Within r2SCAN+D3(BJ), STeW (Pm, #6) is found to have an electron effective mass m* of 0.55 m0. Within SG4, ZrIrPt2 (P4/mmm) is found to have an electronic density of states near the Fermi level (within about 0.4 eV) of 0.536 states/eV per atom. A neutral Sn interstitial in PtS4Sn (P-3m1, #164) (36-atom supercell) was studied in rev-vdW-DF2, where its total spin moment per cell equals 0.002 Bohr magnetons and its max. atomic spin moment ms equals 0.000 Bohr magnetons. A neutral S vacancy (site 3 of 5) in a sheet of Hf2TiS5Se (27-atom cell) was studied in HSE06, where its E_vac − E_CBM equals 5.00 eV. Within SG4, the (001) face of Ba2Pb (Pnma, #62) (5.3 Å thick film) (remark: doubtful: it includes the strain energy of another functional's geometry) is found to have an E_surf of 0.49 J/m^2. A neutral Cl monovacancy (site 2 of 7) in Bi2Cl7Tl (P-1, #2) (40 atoms per supercell, pure elements as reference) was studied in PBEsol, where its formation enthalpy equals 2.64 eV. Within r2SCAN+D3(BJ)-ATM, Ca3Mg3In2Ga (P-62m) is found to have an E_form of -0.42 eV/atom. Within r2SCANh, Cd7S6Se (R3m, #160) is found to have a calculated largest gap near EF of 1.755 eV and a calculated energy of the lowest unoccupied state relative to the highest occupied state of 1.755 eV. Within PBEsol, Fe5Ir4 (I4/mmm) is found to have a magnetic moment per atom of 0.89 μ_B/atom. Within vdW-DF-C09, La4O2Sn3Sr2 (I4/mmm, #139) is found to have a calculated electronic band gap of 0.00 eV. The (001) face of Co4FeNi7 (P-1, #2) (18.0 Å thick film) was studied in r2SCAN, where its work function Φ equals 4.96 eV. Within PBEsol, CoNiCu (P4mm) is found to have a vt (polycrystal) of 3.090 km s⁻¹ and a θD from the mean sound velocity of 466.9 K. Si substituting for Sb (site 1 of 4) in Al7P2AsSb4 (R3m) (1 in 16) was studied in LDA (remark: doubtful: the moment doesn't fit the electron count, so bands are partly filled on this k-mesh), where its total spin moment per cell equals 0.514 Bohr magnetons and its max. atomic spin moment ms equals 0.073 Bohr magnetons. Within r2SCAN-L, Cu4GeHf3Si (P-6, #174) is found to have an E_form of -0.44 eV/atom. A 2D form of I2SSb2Se (Pm, #6) (N = 2 layers) was studied in PBEsol+D3(BJ) (remark: doubtful), where its E_vac − E_CBM equals 4.57 eV. AlFeLa2O6 (C2/m, #12) was studied in PBEsol+DMFT (remark: not the ground state), where its long-time d-shell moment in the paramagnet (maximum over sites) equals 4.677 Bohr magnetons and its largest instantaneous d-shell magnetic moment equals 4.707 Bohr magnetons. Within PBEsol, the (100) surface of Ag2Zn8Ga (C2/m) (13.4 Å film) is found to have a work function Φ of 4.26 eV. Within r2SCAN, ordered BaAl2Si1.5Ge0.5 (P-4m2, #115) is found to have an electronic density of states near the Fermi level (within about 0.4 eV) of 0.306 states/eV per atom. Substitutional Li on the Si site (site 2 of 3) in pentaniobium trisilicide (Fmmm, #69) (1/12 substitution) was studied in MACE-MPA-0 (machine-learned potential), where its ΔE_sub equals 2.51 eV. Within PET-OMat-S (machine-learned potential), substitutional Ag on the Pb site (site 2 of 2) in CdPb3Te4 (Cmmm, #65) (1/12 substitution) is found to have a ΔE_sub of 0.93 eV. Within rVV10, a 2D form of MoSe4Ta (Cm, #8) (N = 2 layers) is found to have a calculated electronic band gap of 0.00 eV. Al4AsIn3P6 (Cm, #8) was studied in TASK, where its calculated largest gap near EF equals 2.430 eV and its calculated energy of the lowest unoccupied state relative to the highest occupied state equals 2.430 eV. Within r2SCAN+rVV10, the (001) face of Co6ScTi5 (Immm, #71) (18.9 Å thick film) (remark: doubtful) is found to have a work function Φ of 4.35 eV. Within HSE06, a neutral Pt monovacancy in Ge4NiPtZr2 (Pm, #6) (32-atom supercell) (remark: doubtful: the cell, or its vacuum, may be too small for this result) is found to have an electronic density of states near the Fermi level (within about 0.4 eV) of 0.438 states/eV per atom. Within PET-OMAD-S (machine-learned potential), a neutral Si monovacancy (site 3 of 5) in Ge3PdPt7Si5 (Pm, #6) (32 atoms per supercell, pure elements as reference) is found to have a formation enthalpy of 1.67 eV. The (001) surface of WRh2 (I41/amd) (11.5 Å film) was studied in r2SCAN, where its E_surf equals 3.36 J/m^2. A neutral In monovacancy (site 5 of 5) in GaIn5PSb5 (Cm, #8) (36 atoms per supercell, pure elements as reference) was studied in r2SCAN (remark: doubtful), where its formation enthalpy equals 2.47 eV. A neutral Se monovacancy (site 5 of 6) in P2Se6TlY (P21, #4) (40 atoms per supercell, pure elements as reference) was studied in HSE06 (remark: doubtful: it includes the strain energy of another functional's geometry), where its formation enthalpy equals 1.26 eV. The (100) face of LaNiPdSb2 (P4/nmm, #129) (6.8 Å thick film) was studied in r2SCAN, where its work function Φ equals 4.02 eV. fluorite-type AuGa2 was studied in PBEsol, where its electronic density of states near the Fermi level (within about 0.2 eV) equals 0.309 states/eV per atom and its mean Fermi velocity ⟨vF⟩ equals 11.25 10⁵ m/s. Within r2SCAN, the (10-10) face of AgHfZn (P-62m, #189) (6.7 Å thick film) is found to have an electronic density of states near the Fermi level (within about 0.2 eV) of 0.702 states/eV per atom. Within r2SCAN, substitutional Fe on the Mo site in Ir2MgMo (P4/mmm, #123) (1/8 substitution) is found to have an electronic density of states near the Fermi level (within about 0.4 eV) of 0.539 states/eV per atom, a spin polarization near the Fermi level of -3.73 %, a total spin moment per cell of 2.551 Bohr magnetons and a max. atomic spin moment ms of 3.046 Bohr magnetons.